Simulation summary

[HSE06@PBE] WSeTe (P-3m1): theoretical minimum direct energy gap = 1.839 eV
[SevenNet-0 (machine-learned potential)] rhombohedral Mg₄ZnO₅ (R3̄m), -1% strain applied along the [0001] axis: E_strain = 0.724 meV per atom, uniaxial stress (tension positive) = -2.371 GPa
[MACE-MPA-0 (machine-learned potential)] Al3NPAs (P3m1), +1.5% uniaxial strain along [0001], other dimensions held: E_strain = 2.645 meV per atom, uniaxial stress (tension positive) = 3.115 GPa
[GGA-PBEsol] trigonal InAlSb₂ (P3m1): crystallographic density D_x = 5.039 g cm⁻³, average nearest-neighbour interatomic distance = 2.706 Å, a-axis length = 4.465 Å, cell length c = 7.354 Å, ⟨d_NN⟩ (Sb site, 4-fold coordination) = 2.744 Å
[SevenNet-0 (machine-learned potential)] monoclinic MnPb₃Se₂Te₂ (Pm) (remark: not the ground state): G_H = 14.85 GPa, VRH-averaged elastic modulus E = 38.86 GPa, isotropic Poisson ratio (VRH) = 0.308, isotropic aggregate V_P = 2.745 km s⁻¹, polycrystalline transverse sound velocity = 1.445 km s⁻¹, Debye temperature from elastic wave velocities = 151.8 K
[GGA-PBE] Ni3Sn-type Mg₃Cd: volume = 22 Å³ per atom
[GGA-PBEsol] Hf5CN4 (R-3m), -1% uniaxial strain along [0001]: electronic density of states near the Fermi level (within about 0.2 eV) = 0.274 states/eV per atom, E_strain = 1.406 meV per atom, uniaxial stress (tension positive) = -3.825 GPa
[GGA-PBEsol] tetragonal CuIn₅Se₈ (P4̄2m), under biaxial strain of +2% in the (001) plane: E_strain = 2.594 meV per atom, average in-plane normal stress (+ tensile, − compressive) = 0.851 GPa
[GGA-PBE] rhombohedral Fe₂OS (R3m): formation energy = -0.5 eV per atom
[GGA-PBE] β-Si₃N₄, +2% axial strain along [11̄00] at fixed cross-section: average nearest-neighbour interatomic distance = 1.755 Å, shortest Si–X distance (X in the first shell) = 1.754 Å, distance from Si to its farthest first-shell neighbor = 1.766 Å
[GGA-PBEsol] ScAlPAs (Pmm2): a-axis length = 3.980 Å, unit cell dimension b = 4.057 Å, cell length c = 5.966 Å, crystallographic density D_x = 3.066 g cm⁻³, average nearest-neighbour interatomic distance = 2.452 Å
[r²SCAN] monoclinic SnGe₂Si₃N₈ (Pm), under biaxial strain of +2.4% in the (010) plane: softest optical mode frequency at q = 0 (negative if unstable) = 94.01 1/cm, average ε_∞ = 4.666, long-wavelength index of refraction (isotropic average) = 2.160
[GGA-PBE] cubic HfO2 (Fm-3m): a-axis length = 5.092 Å, crystallographic density D_x = 10.59 g cm⁻³, average nearest-neighbour interatomic distance = 2.205 Å, closest interatomic contact involving hafnium = 2.205 Å; vs measured: a = 5.11 Å (cubic), density = 10.43 g/cm³ (cubic)
[HSE06@PBE] trigonal GeSi₅C₆ (P3m1), using the SnSi₅C₆ cell parameters: theoretical minimum direct energy gap = 4.118 eV
[PBE+U] K6V6NiO14 (R-3): magnetic moment per atom = 0.4 μB/atom
[RPBE] monoclinic TiZr₂TaSe₈ (C2/m), under biaxial strain of +1.5% in the (100) plane (remark: doubtful: the average over energy may be far from the value at the Fermi level itself, and can even change the other way): electronic density of states near the Fermi level (within about 0.4 eV) = 0.349 states/eV per atom